Calculated properties

atomic Cl adsorbed on chlorinated monoclinic HfO2(-111), with 2.3 terminal Cl and 6.9 bridging Cl per nm², at an adsorbate coverage of 0.76 per square nanometre
functional: r2SCAN+rVV10
min d(Cl–Cl) (adsorbate–substrate): 2.63 Å